Computed values

NiO2 in #227 (temperature: 300) was studied in r2SCAN+U, where its lattice thermal conductivity in its best direction at 300 K by the Boltzmann equation in r2SCAN+U equals 96.11 W/(m K), its mean lattice thermal conductivity with one isotope of each element at 300 K by the Boltzmann equation in r2SCAN+U equals 106.78 W/(m K), its share of the heat-carrying phonons' scattering that is by four-phonon collisions at 300 K by the Boltzmann equation in r2SCAN+U equals 2.0 %, its free path beyond which half of the heat is carried at 300 K by the Boltzmann equation in r2SCAN+U equals 199.1 nm, its lattice thermal conductivity along a at 300 K by the Boltzmann equation in r2SCAN+U equals 96.11 W/(m K) and its lattice thermal conductivity along b at 300 K by the Boltzmann equation in r2SCAN+U equals 96.11 W/(m K).

Within r2SCAN+U, Ti5V2O13 in P-1 (temperature: 300) (remark: without scattering by spins) is found to have a lattice thermal conductivity in its best direction at 300 K by the Boltzmann equation in r2SCAN+U of 6.00 W/(m K), a mean lattice thermal conductivity with one isotope of each element at 300 K by the Boltzmann equation in r2SCAN+U of 5.27 W/(m K), a lattice thermal conductivity along a at 300 K by the Boltzmann equation in r2SCAN+U of 5.65 W/(m K), a lattice thermal conductivity along b at 300 K by the Boltzmann equation in r2SCAN+U of 5.34 W/(m K) and a lattice thermal conductivity along c at 300 K by the Boltzmann equation in r2SCAN+U of 4.65 W/(m K).

Within r2SCAN+U, CoMg3O4 in #166 (temperature: 300) (remark: without scattering by spins) is found to have a lattice thermal conductivity in its best direction at 300 K by the Boltzmann equation in r2SCAN+U of 22.94 W/(m K), a mean lattice thermal conductivity with one isotope of each element at 300 K by the Boltzmann equation in r2SCAN+U of 21.30 W/(m K), a lattice thermal conductivity along a at 300 K by the Boltzmann equation in r2SCAN+U of 22.94 W/(m K), a lattice thermal conductivity along b at 300 K by the Boltzmann equation in r2SCAN+U of 22.94 W/(m K) and a lattice thermal conductivity along c at 300 K by the Boltzmann equation in r2SCAN+U of 14.91 W/(m K).

Mg4NiO5 in #12 (temperature: 300) was studied in r2SCAN+U (remark: without scattering by spins), where its lattice thermal conductivity in its best direction at 300 K by the Boltzmann equation in r2SCAN+U equals 31.61 W/(m K), its mean lattice thermal conductivity with one isotope of each element at 300 K by the Boltzmann equation in r2SCAN+U equals 26.63 W/(m K), its lattice thermal conductivity along a at 300 K by the Boltzmann equation in r2SCAN+U equals 24.36 W/(m K), its lattice thermal conductivity along b at 300 K by the Boltzmann equation in r2SCAN+U equals 31.61 W/(m K) and its lattice thermal conductivity along c at 300 K by the Boltzmann equation in r2SCAN+U equals 22.15 W/(m K).

Within r2SCAN+U, CoMn2O6Rb in #162 (temperature: 300) (remark: without scattering by spins) is found to have a lattice thermal conductivity in its best direction at 300 K by the Boltzmann equation in r2SCAN+U of 38.91 W/(m K), a mean lattice thermal conductivity with one isotope of each element at 300 K by the Boltzmann equation in r2SCAN+U of 26.62 W/(m K), a lattice thermal conductivity along a at 300 K by the Boltzmann equation in r2SCAN+U of 38.91 W/(m K), a lattice thermal conductivity along b at 300 K by the Boltzmann equation in r2SCAN+U of 38.91 W/(m K) and a lattice thermal conductivity along c at 300 K by the Boltzmann equation in r2SCAN+U of 1.90 W/(m K).

Within r2SCAN+U, BMoO3 in #167 (temperature: 300) (remark: without scattering by spins) is found to have a lattice thermal conductivity in its best direction at 300 K by the Boltzmann equation in r2SCAN+U of 39.18 W/(m K), a mean lattice thermal conductivity with one isotope of each element at 300 K by the Boltzmann equation in r2SCAN+U of 40.65 W/(m K), a lattice thermal conductivity along a at 300 K by the Boltzmann equation in r2SCAN+U of 39.18 W/(m K), a lattice thermal conductivity along b at 300 K by the Boltzmann equation in r2SCAN+U of 39.18 W/(m K) and a lattice thermal conductivity along c at 300 K by the Boltzmann equation in r2SCAN+U of 34.41 W/(m K).

Within r2SCAN+U, F3FeOZn in #11 (temperature: 300) (remark: without scattering by spins) is found to have a lattice thermal conductivity in its best direction at 300 K by the Boltzmann equation in r2SCAN+U of 5.23 W/(m K), a mean lattice thermal conductivity with one isotope of each element at 300 K by the Boltzmann equation in r2SCAN+U of 3.17 W/(m K), a lattice thermal conductivity along a at 300 K by the Boltzmann equation in r2SCAN+U of 2.00 W/(m K), a lattice thermal conductivity along b at 300 K by the Boltzmann equation in r2SCAN+U of 5.23 W/(m K) and a lattice thermal conductivity along c at 300 K by the Boltzmann equation in r2SCAN+U of 2.26 W/(m K).

CrGeAsO6 in P42nm (temperature: 300) was studied in r2SCAN+U (remark: without scattering by spins), where its lattice thermal conductivity in its best direction at 300 K by the Boltzmann equation in r2SCAN+U equals 42.01 W/(m K), its mean lattice thermal conductivity with one isotope of each element at 300 K by the Boltzmann equation in r2SCAN+U equals 36.88 W/(m K), its lattice thermal conductivity along a at 300 K by the Boltzmann equation in r2SCAN+U equals 32.84 W/(m K), its lattice thermal conductivity along b at 300 K by the Boltzmann equation in r2SCAN+U equals 32.84 W/(m K) and its lattice thermal conductivity along c at 300 K by the Boltzmann equation in r2SCAN+U equals 42.01 W/(m K).

O7W4 in #227 (temperature: 300) was studied in r2SCAN+U (remark: without scattering by spins), where its lattice thermal conductivity in its best direction at 300 K by the Boltzmann equation in r2SCAN+U equals 20.19 W/(m K), its mean lattice thermal conductivity with one isotope of each element at 300 K by the Boltzmann equation in r2SCAN+U equals 20.41 W/(m K), its lattice thermal conductivity along a at 300 K by the Boltzmann equation in r2SCAN+U equals 20.19 W/(m K), its lattice thermal conductivity along b at 300 K by the Boltzmann equation in r2SCAN+U equals 20.19 W/(m K) and its lattice thermal conductivity along c at 300 K by the Boltzmann equation in r2SCAN+U equals 20.19 W/(m K).

CuZnAsO4 in P31 (temperature: 300) was studied in r2SCAN+U, where its lattice thermal conductivity in its best direction at 300 K by the Boltzmann equation in r2SCAN+U equals 0.91 W/(m K), its mean lattice thermal conductivity with one isotope of each element at 300 K by the Boltzmann equation in r2SCAN+U equals 0.81 W/(m K), its share of the heat-carrying phonons' scattering that is by four-phonon collisions at 300 K by the Boltzmann equation in r2SCAN+U equals 44.4 %, its free path beyond which half of the heat is carried at 300 K by the Boltzmann equation in r2SCAN+U equals 5.4 nm, its lattice thermal conductivity along a at 300 K by the Boltzmann equation in r2SCAN+U equals 0.91 W/(m K) and its lattice thermal conductivity along b at 300 K by the Boltzmann equation in r2SCAN+U equals 0.91 W/(m K).

delafossite CuO2Rh in #166 (temperature: 300) was studied in r2SCAN+U, where its lattice thermal conductivity in its best direction at 300 K by the Boltzmann equation in r2SCAN+U equals 73.23 W/(m K), its mean lattice thermal conductivity with one isotope of each element at 300 K by the Boltzmann equation in r2SCAN+U equals 72.17 W/(m K), its share of the heat-carrying phonons' scattering that is by four-phonon collisions at 300 K by the Boltzmann equation in r2SCAN+U equals 21.2 %, its free path beyond which half of the heat is carried at 300 K by the Boltzmann equation in r2SCAN+U equals 77.3 nm, its lattice thermal conductivity along a at 300 K by the Boltzmann equation in r2SCAN+U equals 73.23 W/(m K) and its lattice thermal conductivity along b at 300 K by the Boltzmann equation in r2SCAN+U equals 73.23 W/(m K).

Co3Mn7O11 in #4 (temperature: 300) was studied in r2SCAN+U (remark: without scattering by spins), where its lattice thermal conductivity in its best direction at 300 K by the Boltzmann equation in r2SCAN+U equals 2.87 W/(m K), its mean lattice thermal conductivity with one isotope of each element at 300 K by the Boltzmann equation in r2SCAN+U equals 2.20 W/(m K), its lattice thermal conductivity along a at 300 K by the Boltzmann equation in r2SCAN+U equals 1.82 W/(m K), its lattice thermal conductivity along b at 300 K by the Boltzmann equation in r2SCAN+U equals 2.87 W/(m K) and its lattice thermal conductivity along c at 300 K by the Boltzmann equation in r2SCAN+U equals 1.87 W/(m K).

ordered W0.5Mo0.5F3 in #148 (temperature: 300) was studied in r2SCAN+U+rVV10 (remark: without scattering by spins), where its lattice thermal conductivity in its best direction at 300 K by the Boltzmann equation in r2SCAN+U equals 8.48 W/(m K), its mean lattice thermal conductivity with one isotope of each element at 300 K by the Boltzmann equation in r2SCAN+U equals 6.36 W/(m K), its lattice thermal conductivity along a at 300 K by the Boltzmann equation in r2SCAN+U equals 5.28 W/(m K), its lattice thermal conductivity along b at 300 K by the Boltzmann equation in r2SCAN+U equals 5.28 W/(m K) and its lattice thermal conductivity along c at 300 K by the Boltzmann equation in r2SCAN+U equals 8.48 W/(m K).

Within r2SCAN+U, Be2CrCuO4 in #164 (temperature: 300) (remark: without scattering by spins) is found to have a lattice thermal conductivity in its best direction at 300 K by the Boltzmann equation in r2SCAN+U of 90.64 W/(m K), a mean lattice thermal conductivity with one isotope of each element at 300 K by the Boltzmann equation in r2SCAN+U of 82.60 W/(m K), a lattice thermal conductivity along a at 300 K by the Boltzmann equation in r2SCAN+U of 90.64 W/(m K), a lattice thermal conductivity along b at 300 K by the Boltzmann equation in r2SCAN+U of 90.64 W/(m K) and a lattice thermal conductivity along c at 300 K by the Boltzmann equation in r2SCAN+U of 54.93 W/(m K).

Within r2SCAN+U, CsCuO in #63 (temperature: 300) is found to have a lattice thermal conductivity in its best direction at 300 K by the Boltzmann equation in r2SCAN+U of 2.27 W/(m K), a mean lattice thermal conductivity with one isotope of each element at 300 K by the Boltzmann equation in r2SCAN+U of 1.41 W/(m K), a share of the heat-carrying phonons' scattering that is by four-phonon collisions at 300 K by the Boltzmann equation in r2SCAN+U of 18.0 %, a free path beyond which half of the heat is carried at 300 K by the Boltzmann equation in r2SCAN+U of 6.4 nm, a lattice thermal conductivity along a at 300 K by the Boltzmann equation in r2SCAN+U of 1.14 W/(m K) and a lattice thermal conductivity along b at 300 K by the Boltzmann equation in r2SCAN+U of 0.80 W/(m K).

Within r2SCAN+U, Ni3O4Zn in #221 (temperature: 300) (remark: without scattering by spins) is found to have a lattice thermal conductivity in its best direction at 300 K by the Boltzmann equation in r2SCAN+U of 28.82 W/(m K), a mean lattice thermal conductivity with one isotope of each element at 300 K by the Boltzmann equation in r2SCAN+U of 29.49 W/(m K), a lattice thermal conductivity along a at 300 K by the Boltzmann equation in r2SCAN+U of 28.82 W/(m K), a lattice thermal conductivity along b at 300 K by the Boltzmann equation in r2SCAN+U of 28.82 W/(m K) and a lattice thermal conductivity along c at 300 K by the Boltzmann equation in r2SCAN+U of 28.82 W/(m K).